DFT results

crystal & system & method & remark & result \\
\hline
short-circuited Rh(111)/Hf0.5Zr0.5O2(111)/Rh(111) capacitor with the film in the ferroelectric Pca2_1 phase & 6 cation planes thick, ordered alloy, fcc Rh strained to fit the film, abrupt single-domain model, polarization counted from cubic fluorite, with 1/2 F added for each outermost cation at its top interface & r²SCAN+rVV10 & not checked against measurements; rough, as the potential in the film isn't linear & difference in average electron barrier height of the two interfaces (polarization up minus down) 0.23 eV \\
shorted FeCAP made of (001)-oriented Pca21 Hf0.5Zr0.5O2 and (111)-oriented, nitrogen-terminated TiN electrodes & 8 cation planes thick, ordered alloy, rock-salt TiN strained to fit the film, abrupt single-domain model, polarization counted from cubic fluorite, with 1 O added for each outermost cation at its top interface & r²SCAN+rVV10 & not checked against measurements; an electrode reconstructed; sensitive to spin & difference in average electron barrier height of the two interfaces (polarization up minus down) -1.89 eV \\
ferroelectric orthorhombic (Pca2_1) Hf0.5Zr0.5O2(001) sandwiched between RuAl(110) electrodes under short-circuit conditions & 8 cation planes thick, ordered alloy, CsCl-type RuAl strained to fit the film, abrupt single-domain model, polarization counted from cubic fluorite, with 1/2 F added for each outermost cation at its top interface & PBEsol on r²SCAN+rVV10 geometries & not checked against measurements & difference in average electron barrier height of the two interfaces (polarization up minus down) 0.27 eV; [E(P↑) − E(P↓)]/A -0.35 J m⁻² \\
short-circuited capacitor of tetragonal P4mm PbZr0.5Ti0.5O3(001) with Ir-terminated IrAl(001) electrodes & 16 cation planes thick, ending in (Zr,Ti)O2 below and PbO above, ordered alloy, CsCl-type IrAl strained to fit the film, abrupt single-domain model & LDA on r²SCAN+rVV10 geometries & not checked against measurements; the electrode is strained by up to 5.7%; sensitive to the k-mesh; carriers spilled into the film in r2SCAN+rVV10, so barriers and fields reflect a pinned band edge, not the interface & difference in average electron barrier height of the two interfaces (polarization up minus down) 0.51 eV \\
short-circuited capacitor of tetragonal P4mm PbZr0.5Ti0.5O3(001) with TiN(001) electrodes & 16 cation planes thick, ending in (Zr,Ti)O2 below and PbO above, ordered alloy, rock-salt TiN strained to fit the film, abrupt single-domain model & TASK on r²SCAN+rVV10 geometries & not checked against measurements; the electrode is strained by up to 5.5%; sensitive to spin; carriers spilled into the film in r2SCAN+rVV10, so barriers and fields reflect a pinned band edge, not the interface; electrons in the film probably pin an interface's barrier & difference in average electron barrier height of the two interfaces (polarization up minus down) 0.59 eV \\
tetragonal-phase (P4mm) PbTiO3(001) with RuO2-terminated SrRuO3(001) top and bottom contacts shorted together & 17 cation planes, terminated by PbO, cubic perovskite SrRuO3 electrode lattice-matched to the film by strain, abrupt single-domain supercell, the film's outermost cations at the top interface exchanged entirely for Ca & r²SCAN+rVV10 & not checked against measurements; sensitive to spin; a band edge is near the Fermi level in r2SCAN+rVV10, so carriers may spill into the film & difference in average electron barrier height of the two interfaces (polarization up minus down) -0.19 eV \\
short-circuited W(110)/ZrO2(001)/W(110) capacitor with a polar Pca2_1 film & 8 cation planes thick, bcc W strained to fit the film, abrupt single-domain model, polarization counted from cubic fluorite, with 1/2 O removed and 1/2 F added for each outermost cation at its top interface & TASK on r²SCAN+rVV10 geometries & not checked against measurements & difference in average electron barrier height of the two interfaces (polarization up minus down) -0.10 eV \\
a shorted capacitor of wurtzite AlN (0001) between Pt(111) electrodes & 8 cation planes thick, fcc Pt strained to fit the film, abrupt single-domain model, with 1 N removed and 1 O added for each outermost cation at its top interface & LDA on r²SCAN+rVV10 geometries & not checked against measurements; an electrode reconstructed & difference in average electron barrier height of the two interfaces (polarization up minus down) -0.95 eV; [E(P↑) − E(P↓)]/A 0.94 J m⁻² \\
shorted FeCAP made of (001)-oriented Pca21 Hf0.5Zr0.5O2 and (111)-oriented, tantalum-terminated TaN electrodes & 8 cation planes thick, ordered alloy, rock-salt TaN strained to fit the film, abrupt single-domain model, polarization counted from cubic fluorite, with 1/2 F added for each outermost cation at its top interface & r²SCAN+rVV10 & not checked against measurements; an electrode reconstructed & difference in average electron barrier height of the two interfaces (polarization up minus down) -0.67 eV; [E(P↑) − E(P↓)]/A -0.05 J m⁻²; top-electrode voltage at which both polarization states are equally stable (to first order) 0.05 V \\
a shorted capacitor of polar (Pca21) Hf0.5Zr0.5O2 (111) between Pt(111) electrodes & 6 cation planes thick, ordered alloy, fcc Pt strained to fit the film, abrupt single-domain model, polarization counted from cubic fluorite, with Si in place of all the outermost cations at its top interface & LDA on r²SCAN+rVV10 geometries & not checked against measurements; an electrode reconstructed; rough, as the potential in the film isn't linear & difference in average electron barrier height of the two interfaces (polarization up minus down) -0.91 eV \\
Pt(111)/w-Al0.67Sc0.33N(0001)/Pt(111) capacitor in short circuit & 8 cation planes thick, ordered alloy with zigzag chains of the rarer cation, fcc Pt strained to fit the film, single domain, with 1/3 O added for each outermost cation at its top interface & PBEsol on r²SCAN+rVV10 geometries & not checked against measurements; an interface reacted & difference in average electron barrier height of the two interfaces (polarization up minus down) -0.54 eV; [E(P↑) − E(P↓)]/A 0.04 J m⁻² \\
short-circuited TiN(111)/Al0.67Sc0.33N(0001)/TiN(111) capacitor with a wurtzite film and Ti-terminated electrodes & 8 cation planes thick, ordered alloy with zigzag chains of the rarer cation, rock-salt TiN strained to fit the film, abrupt single-domain model, with Nb in place of the metal of the electrode's first plane at its top interface & TASK on r²SCAN+rVV10 geometries & not checked against measurements; the electrode is strained by up to 5.6% & difference in average electron barrier height of the two interfaces (polarization up minus down) -0.11 eV \\
a shorted capacitor of polar (Pca21) ZrO2 (001) between Ti-ended TiN(111) electrodes & 8 cation planes thick, rock-salt TiN strained to fit the film, abrupt single-domain model, polarization counted from cubic fluorite, with 1/2 O added and 1/2 H added for each outermost cation at its top interface & TASK on r²SCAN+rVV10 geometries & not checked against measurements; a band edge is near the Fermi level in r2SCAN+rVV10, so carriers may spill into the film; electrons in the film probably pin an interface's barrier & difference in average electron barrier height of the two interfaces (polarization up minus down) 0.38 eV \\
a shorted capacitor of polar (Pca21) HfO2 (111) between Ru(0001) electrodes & 6 cation planes thick, hcp Ru strained to fit the film, abrupt single-domain model, polarization counted from cubic fluorite, with 1/2 H added for each outermost cation at its top interface & r²SCAN+rVV10 & not checked against measurements & difference in average electron barrier height of the two interfaces (polarization up minus down) -0.14 eV; [E(P↑) − E(P↓)]/A -0.16 J m⁻²; top-electrode voltage at which both polarization states are equally stable (to first order) 0.24 V \\
shorted FeCAP made of (001)-oriented Pca21 HfO2 and (111)-oriented, titanium-terminated TiN electrodes & 8 cation planes thick, rock-salt TiN strained to fit the film, abrupt single-domain model, polarization counted from cubic fluorite, with 1/2 O removed and 1/2 N added for each outermost cation at its top interface & LDA on r²SCAN+rVV10 geometries & not checked against measurements; a band edge is near the Fermi level in r2SCAN+rVV10, so carriers may spill into the film; electrons in the film probably pin an interface's barrier & difference in average electron barrier height of the two interfaces (polarization up minus down) -0.63 eV \\
short-circuited W(110)/Hf0.5Zr0.5O2(001)/W(110) capacitor with a polar Pca2_1 film & 8-cation-plane ordered-alloy film, bcc W electrodes strained to the film's in-plane lattice, abrupt monodomain model, P referenced to cubic fluorite, top electrode's interfacial plane replaced by Ti & PBEsol on r²SCAN+rVV10 geometries & not checked against measurements; a band edge is near the Fermi level in r2SCAN+rVV10, so carriers may spill into the film; electrons in the film probably pin an interface's barrier & difference in average electron barrier height of the two interfaces (polarization up minus down) -0.67 eV \\